DFT results

r²SCAN run on monoclinic hafnium(IV) oxide (space group #14), F–Si complex (F_O–Si_Hf), charge state -1, at the O site coordinated by 4 Hf at 2.14–2.25 Å finished: Bader charge of Hf (mean over 2 atoms 3.9 Å from the defect's centre) = 2.65 e, Bader charge of Hf (one atom 4.1 Å from the defect's centre) = 2.63 e, Bader charge of O (one atom 5.2 Å from the defect's centre) = -1.29 e, Bader charge of O (one atom 5.4 Å from the defect's centre) = -1.30 e